Relaxed structures from a DFT study of a recoiling N atom in Si2N2O; sinoite structure, axes c < b < a, bonded to 3 Si, 200-atom cell at 0 K, 38° from pointing at a bonded neighbour, on a line that passes 1.0 Å from the O atom 2.5 Å ahead

They can include metastable forms, forms that only their symmetry keeps from distorting, and reference structures, such as a clean host or a free molecule. Many lattices were held, and may come from another functional. Learned potentials proposed many of the starting structures, and made any amorphous part.

A supercell after a recoil (80 N, 40 O and 80 Si atoms), relaxed in r2SCAN:
200
Lattice="8.8825 -5.4931 9.7056 -13.3237 2.7465 4.8528 0 -10.9861 -9.7056" pbc="T T T"
O -0.052 -9.708 -7.485
Si -1.609 -10.109 -7.244
N -1.967 -10.269 -5.57
N 1.868 -10.234 -5.551
N -2.548 -7.517 -5.577
O -0.04 -12.122 -5.065
O -4.464 -9.377 -5.087
O -0.051 -6.623 -5.078
Si -1.612 -11.784 -4.817
Si 1.524 -11.754 -4.797
Si -6.023 -9.027 -4.834
Si -2.895 -9.029 -4.824
Si -1.618 -6.278 -4.821
N -6.412 -8.937 -3.155
N -1.99 -11.63 -3.142
N 1.881 -11.626 -3.124
N -2.551 -8.888 -3.147
N 2.469 -8.887 -3.128
N -11.393 -8.774 -3.132
N -7.019 -6.167 -3.134
N -10.854 -6.09 -3.136
N -1.994 -6.137 -3.149
O 4.389 -12.551 -2.652
O -8.931 -9.934 -2.715
O -4.503 -7.054 -2.665
O -0.045 -9.765 -2.63
O -0.049 -4.28 -2.637
Si 2.813 -12.877 -2.391
Si -7.365 -10.151 -2.419
Si -1.613 -10.118 -2.387
Si 1.524 -10.116 -2.373
Si -6.065 -7.392 -2.391
Si -2.926 -7.378 -2.398
Si -11.808 -7.299 -2.375
Si -7.355 -4.635 -2.383
Si -1.617 -4.626 -2.392
N -7.006 -10.302 -0.755
N 2.465 -13.029 -0.712
N 6.328 -13.016 -0.716
N -1.984 -10.272 -0.716
N 1.879 -10.292 -0.702
N 2.448 -7.558 -0.703
N -6.439 -7.547 -0.724
N -2.599 -7.529 -0.72
N -10.858 -4.752 -0.703
N -6.971 -4.792 -0.713
N -1.996 -4.784 -0.725
N 1.882 -4.815 -0.679
N -2.523 -2.025 -0.718
O -0.063 -12.154 -0.251
O 4.401 -9.402 -0.26
O -0.092 -6.669 -0.328
O 4.408 -14.889 -0.247
O -4.502 -9.417 -0.24
O -8.935 -6.617 -0.228
O -4.473 -3.854 -0.197
O -0.001 -1.157 -0.204
Si 2.84 -14.543 0.029
Si 5.973 -14.536 0.03
Si -1.624 -11.788 0.033
Si 1.505 -11.808 0.034
Si -6.061 -9.053 0.025
Si 2.833 -9.067 0.041
Si -2.934 -9.045 0.032
Si -10.501 -6.265 0.05
Si -7.363 -6.295 0.035
Si -1.635 -6.301 0.019
Si 1.466 -6.345 0.048
Si -6.048 -3.543 0.038
Si -2.894 -3.537 0.042
Si -1.568 -0.8 0.036
Si -11.808 -3.527 0.053
N 2.499 -14.399 1.714
N 6.314 -14.38 1.709
N 1.847 -11.678 1.716
N -6.972 -11.63 1.707
N -1.97 -11.644 1.71
N 6.904 -11.621 1.706
N 2.514 -8.974 1.725
N -6.439 -8.895 1.694
N -2.573 -8.905 1.707
N 1.675 -6.349 1.741
N -1.999 -6.159 1.692
N -7.007 -6.146 1.71
N -11.452 -3.397 1.729
N -6.415 -3.399 1.717
N -2.499 -3.402 1.709
N 2.08 -3.095 1.698
N -10.864 -0.66 1.734
N -6.964 -0.657 1.711
N -1.94 -0.644 1.713
N 3.248 -4.275 1.75
O -4.471 -12.552 2.188
O 4.394 -12.5 2.213
O -0.046 -9.778 2.203
O -4.498 -7.048 2.192
O 4.34 -7.029 2.199
O -0.008 -4.422 2.196
O -8.937 -4.273 2.221
O -4.445 -1.566 2.166
Si 1.63 -4.704 2.402
Si -6.011 -1.886 2.443
Si -2.9 -12.886 2.469
Si 2.829 -12.876 2.459
Si 5.963 -12.858 2.456
Si 1.516 -10.155 2.464
Si -7.366 -10.128 2.465
Si -1.615 -10.126 2.459
Si -6.064 -7.382 2.453
Si -2.926 -7.383 2.455
Si 2.77 -7.431 2.456
Si -1.565 -4.662 2.454
Si -10.508 -4.627 2.484
Si -7.37 -4.627 2.457
Si -11.805 -1.886 2.508
Si -2.873 -1.895 2.452
Si -7.342 0.855 2.451
N -2.544 -13.021 4.142
N 2.469 -13.019 4.14
N -1.974 -10.265 4.137
N 1.874 -10.286 4.145
N 6.896 -10.259 4.132
N -6.413 -7.523 4.13
N -2.569 -7.519 4.133
N 2.451 -7.54 4.147
N 6.298 -7.517 4.122
N -7.001 -4.77 4.132
N -1.969 -4.779 4.133
N 1.861 -4.773 4.139
N -6.333 -2.016 4.145
N -2.555 -2.03 4.139
N -6.943 0.716 4.139
N 2.518 -1.972 4.184
N -10.784 0.685 4.175
O -8.855 -1.12 4.405
O -0.053 -12.148 4.633
O -4.486 -9.394 4.625
O 4.385 -9.397 4.623
O -0.059 -6.666 4.653
O -4.484 -3.919 4.653
O 4.373 -3.885 4.701
Si -7.345 -0.803 4.814
Si -1.618 -11.777 4.894
Si 1.511 -11.793 4.89
Si -6.051 -9.035 4.885
Si -2.918 -9.031 4.888
Si 2.816 -9.045 4.89
Si 5.948 -9.035 4.886
Si -7.365 -6.291 4.875
Si -1.618 -6.291 4.891
Si 1.509 -6.286 4.879
Si -6.047 -3.554 4.877
Si -2.91 -3.552 4.882
Si 2.793 -3.544 4.885
Si -11.744 1.924 4.898
Si -10.426 -0.901 4.992
N 6.881 -6.13 6.547
N -6.483 -3.353 6.542
N -2.559 -8.864 6.565
N 2.475 -8.905 6.57
N 6.324 -8.881 6.557
N -7.005 -6.119 6.551
N -1.993 -6.125 6.565
N 1.87 -6.148 6.565
N -2.588 -3.383 6.57
N 2.427 -3.393 6.563
O -4.536 -1.464 7.035
O -0.035 -9.742 7.091
O -4.496 -6.999 7.074
O 4.388 -7.031 7.088
O -0.067 -4.271 7.091
Si -1.608 -10.082 7.328
Si -6.063 -7.357 7.313
Si -2.927 -7.356 7.324
Si 2.813 -7.379 7.314
Si 5.96 -7.372 7.32
Si -7.423 -4.619 7.307
Si -1.637 -4.619 7.327
Si 1.505 -4.634 7.318
Si -6.08 -1.871 7.3
Si -2.944 -1.865 7.313
Si -10.538 0.966 7.358
N -2.562 -7.512 8.999
N 2.442 -7.535 8.989
N -2.007 -4.775 8.998
N 1.889 -4.784 8.992
N 6.935 -4.776 8.991
N -6.471 -2.022 8.957
N -2.595 -2.021 8.991
O -0.056 -6.612 9.509
O -4.513 -3.854 9.481
Si 1.519 -6.294 9.745
Si -6.086 -3.545 9.728
Si -1.629 -6.282 9.765
Si -2.933 -3.542 9.758
Si -7.392 -0.805 9.759
N -2.537 -3.414 11.428
O -0.021 -4.297 11.892
Si -1.588 -4.654 12.205
Si -6.039 -1.886 12.165
